compound	symmetry	theory	remark	Cu$_{2}$InGaTe$_{4}$–Li$_{2}$InGaTe$_{4}$ mixing energy (I$\bar{4}$ endmembers as reference) [meV atom⁻¹]
Cu1 Ga1 In1 Li1 Te4	I$\bar{4}$, No. 82	TPSS	doubtful: it includes the strain energy of another functional's geometry	9.053